Computed values

substrate-free ZrO2 film with a thickness of 8 cation layers, cut parallel to the (011) plane of the polar Pca21 crystal, polar axis [001], O → N on the + face and O → F on the − face, 1 each per 38 Å² by r2SCAN+rVV10 (remark: not checked against measurements) -> effective coordination number in cation layer 1 (counted from the polarization's positive face) 5.5, effective coordination number in cation layer 2 (counted from the polarization's positive face) 6.3, effective coordination number in cation layer 3 (counted from the polarization's positive face) 6.5, effective coordination number in cation layer 4 (counted from the polarization's positive face) 6.6, effective coordination number in cation layer 5 (counted from the polarization's positive face) 6.7, effective coordination number in cation layer 6 (counted from the polarization's positive face) 6.6
slab model of the monoclinic HfO2 (110) surface (P21/c, free-standing, 8 cation layers), F substituted for O at 2 F per O, 1 O replaced per 38 Å² on each face by r2SCAN+rVV10 (remark: not checked against measurements) -> effective coordination number in cation layer 1 (counted from the surface, mean of both faces) 5.8, effective coordination number in cation layer 2 (counted from the surface, mean of both faces) 6.8, effective coordination number in cation layer 3 (counted from the surface, mean of both faces) 6.7, effective coordination number in cation layer 4 (counted from the surface, mean of both faces) 6.8
a free-standing (100) film of 8 cation layers cut from tetragonal (P42/nmc) Hf0.5Zr0.5O2, indexed on a 3.6 × 3.6 × 5.2 Å cell, Hf and Zr in alternate planes, with 1 × (O replaced by 2 F) on each face per 37 Å² cell by r2SCAN+rVV10 (remark: not checked against measurements; it may have no barrier to the lower form; only metastable) -> effective coordination number in cation layer 1 (counted from the surface, mean of both faces) 5.7, effective coordination number in cation layer 2 (counted from the surface, mean of both faces) 7.0, effective coordination number in cation layer 3 (counted from the surface, mean of both faces) 6.5, effective coordination number in cation layer 4 (counted from the surface, mean of both faces) 6.7